DFT results

Q: What does HSE06 give for Au on Si's site next to interstitial Fe in diamond cubic Si [Fd-3m] (charge -1, spin 2, about Cs symmetry, nucleus: Fe with 9 Si at 2.41 to 2.88 Å and 1 Au at 2.53 Å, part of the defect and with the most spin) (remark: transition-metal guests' couplings missed their lab check; the ground state is unsure; the orbital term is left out, and may be large)?
A: The A_iso(⁵⁷Fe) is -6.15 MHz and the iron-57 axial hyperfine constant (A∥ − A_iso)/2 is 2.10 MHz.

Task: estimate the DD-PBE0 on HSE06 geometries result for iron incorporated on the gallium sublattice complexed with germanium incorporated on the gallium sublattice in monoclinic Ga2O3 (charge 0, spin 2, on the Ga site with 4 O at a mean 1.84 Å and the Ga site with 6 O at a mean 2.00 Å, about C1 symmetry, nucleus: Fe with 6 O at 2.00 to 2.20 Å, part of the defect and with the most spin) (remark: transition-metal guests' couplings missed their lab check; the orbital term is left out, and may be large).
Answer: A_iso(⁵⁷Fe) -21.5 MHz and iron-57 axial hyperfine constant (A∥ − A_iso)/2 5.82 MHz

Q: What does PBEsol on HSE06 geometries give for iron incorporated on the hafnium sublattice in zircon-type HfSiO4 (charge +1, spin 7/2, about C1 symmetry, nucleus: Fe with 6 O at 1.98 to 2.18 Å, part of the defect and with the most spin) (remark: transition-metal guests' couplings missed their lab check; not a gapped ground state in this method; the orbital term is left out, and may be large)?
A: The A_iso(⁵⁷Fe) is -13.1 MHz and the iron-57 axial hyperfine constant (A∥ − A_iso)/2 is 0.05 MHz.